1. Mn4OsPd3 (I4mm): r²SCAN largest atomic moment 4.10 μB, magnetisation 0.00 T, size of the spin polarisation at Fermi level 0.00 %, lead of parallel spins over the best other order -187 meV per magnetic atom